First-principles data

Compound	Case	Method	Remark	Result
scission of Al(CH3)2F* into Al(CH3)F* and CH3* on Al-terminated ZrAl3 (110) in the D0₂₃ (ZrAl3-type) structure	-	optB88-vdW//rev-vdW-DF2	this method puts whole depositions too far uphill	ΔE_rxn (species adsorbed separately) -0.03 eV
a-InGaZnO (In:Ga:Zn = 2:1:3)	Ga atom (bonded to 4 O; 3.46 Å from the defect) at interstitial H (charge -1; as a hydroxyl; nearest metals Zn at 2.3 Å, Zn at 2.3 Å, Zn at 2.5 Å, Zn at 2.6 Å and Zn at 2.8 Å)	HSE06 on r2SCAN geometries	such values missed their lab check; a learned potential made the glass; metals trap two of the electrons, and in HSE06 such forms are almost never as stable as charge +1; includes a lasting rearrangement of the glass	⁷¹Ga quadrupole coupling C_Q (eQV_zz/h) 7.7 MHz